Calculated properties

GGA-PBEsol gives an ordered alloy with Nb on 1 of 16 Mo sites in Mo (space group Im-3m) (neutral Mo15Nb cell of symmetry Pm-3m) an average lattice constant a (per host unit cell) of 3.139 Å.